Computed values

Al3Ru4Mo (space group I4/mmm); HSE; near-Fermi-level density of states (DOS, window half-width ≈ 0.4 eV) 0.275 states/eV per atom
NaKCsP(10-10) surface (space group P-3m1), 4.5-Å-thick slab; r2SCAN+D3(BJ); electron affinity χ 1.38 eV
BiYBa(001) surface (space group I4/mmm), 9.1-Å-thick slab; DFT-LDA; vacuum work function 2.10 eV
Al4AuPd3Ca2 (space group P-4m2), substitutional Na on the Ca site (NaCa), 1-in-8 replacement; r²SCAN; energy of substitution 1.38 eV
Cu2Pt7Ba3 (space group R-3m); GGA-PBEsol; near-Fermi-level density of states (DOS, window half-width ≈ 0.4 eV) 0.446 states/eV per atom
CrCsP2S7 (space group C2), substitutional As on the S site (AsS) (site 1 of 4), 1-in-28 replacement; DFT-LDA (remark: doubtful); computed max. energy gap near EF 0.670 eV; computed electronic gap between occupied and empty levels 0.320 eV
Nb3S4 (space group P63/m), substitutional Br on the S site (BrS) (6-fold site), Br doping level: 4.17%; GGA-PBEsol; near-Fermi-level density of states (DOS, window half-width ≈ 0.4 eV) 0.399 states/eV per atom
CoRu8Mo5 (space group Cm); r2SCAN+rVV10; near-Fermi-level density of states (DOS, window half-width ≈ 0.4 eV) 0.951 states/eV per atom
FeBaSi3 (space group I4mm), neutral Si vacancy (VSi) (5-fold site), 25 atoms per supercell; HSE; near-Fermi-level density of states (DOS, window half-width ≈ 0.4 eV) 0.327 states/eV per atom; spin polarisation near the Fermi level -24.24 %; total magnetic moment per cell 11.52 Bohr magnetons; max. atomic spin moment ms 2.607 Bohr magnetons
Li3Na2FrP2 (space group R-3m); PET-MAD-S 1.6 (machine-learned potential); heat of formation -0.47 eV atom⁻¹
AlPd2Sc4(0001) surface (space group R-3m), 7.3-Å-thick slab; rev-vdW-DF2; near-Fermi-level density of states (DOS, window half-width ≈ 0.2 eV) 0.860 states/eV per atom
ordered PbS0.5Se0.5 (space group Pm), substitutional Br on the S site (BrS) (site 2 of 3), 1-in-6 replacement; PET-OMat-S (machine-learned potential); energy of substitution -0.29 eV
HfZr3Au2 (space group P4mm), (110) surface, 4.6 Å film; r2SCAN+rVV10+SOC; vacuum work function 4.10 eV
Si4C3Sn (space group R3m), neutral Si vacancy (VSi) (next to 4 C), 32 atoms per supercell; r²SCAN; near-Fermi-level density of states (DOS, window half-width ≈ 0.4 eV) 0.195 states/eV per atom
InTa2Se2S2 (space group Imm2); r2SCAN+SOC; near-Fermi-level density of states (DOS, window half-width ≈ 0.2 eV) 0.359 states/eV per atom
Tl2HgSnTe4 (space group I-42m), (100) surface, 8.4 Å film; WC; electron affinity χ 4.26 eV
Li2IrCl6 (space group R-3); DFT-LDA; computed band-gap energy 0.00 eV
Al3IrFe2(101) surface (space group P4/mmm), 11.0-Å-thick slab; GGA-PBEsol; vacuum work function 4.14 eV
VZrSe4 (space group P2/m), sheet, 1-layer; rVV10+SOC; vacuum work function 5.56 eV
Ti2Rh (space group I4/mmm), (110) surface, 8.6 Å film; GGA-PBEsol; surface energy σ 2.36 J m-2
hcp Au(11-20) surface, 4.3-Å-thick slab; GGA-PBEsol (remark: doubtful); near-Fermi-level density of states (DOS, window half-width ≈ 0.2 eV) 0.376 states/eV per atom
HgRbF2Br(010) surface (space group P21/m), 4.8-Å-thick slab; DFT-LDA; ionization potential 6.37 eV
ordered Ta2W2.5Mo0.5 (space group P4/mmm), substitutional Zr on the Ta site (ZrTa) (site 1 of 2), 1-in-16 replacement; r²SCAN; near-Fermi-level density of states (DOS, window half-width ≈ 0.4 eV) 0.618 states/eV per atom
BiSnAu2, (001) film, approximately 8 Å in thickness, {10-10}-oriented in the parent hexagonal frame, indium in place of the outermost bismuth; LDA (VWN); near-Fermi-level density of states (DOS, window half-width ≈ 0.2 eV) 0.467 states/eV per atom
Ba3WO6 (space group P21/c), N substituting for O (site 1 of 3), 8.33% N; GGA-PBEsol; total magnetic moment per cell 1 Bohr magnetons; max. atomic spin moment ms 0.569 Bohr magnetons
Hf3Sn2S2Se8 (space group P-3m1), neutral Se vacancy (site 3 of 4), 45-atom cell; r2SCAN+D3(BJ); average outward relaxation of the first-neighbor shell around the defect 0.336 Å; largest displacement magnitude among host-lattice atoms 0.360 Å
Fe2Te (space group P-3m1); DFT-LDA; V/N 16.2 Å³/atom
Ge7S3SeTe3 (space group P1), neutral Se vacancy (VSe), 70 atoms per supercell; HSE; computed electronic gap between occupied and empty levels 0.000 eV
ordered In0.2Ga0.4Al0.4Sb (space group Cm), substitutional Si on the Ga site (SiGa) (site 1 of 2), 1-in-6 replacement; MACE-MPA-0 (machine-learned potential); energy of substitution 0.99 eV
TiMoAl2 (space group Imm2), (010) surface, 12.6 Å film; vdW-DF3-opt2 (remark: doubtful: it includes the strain energy of another functional's geometry); surface energy σ 2.04 J m-2
Bi4Pt3Te2 (space group P31m); GGA-PBEsol; near-Fermi-level density of states (DOS, window half-width ≈ 0.2 eV) 0.390 states/eV per atom
ordered Ta0.5Nb0.5Mo(010) surface (space group Cmm2), 4.6-Å-thick slab; r²SCAN; average distance from each atom to its closest neighbor 2.612 Å; separation of the film's two opposite outermost atomic planes 2.404 Å; smallest interatomic separation 2.488 Å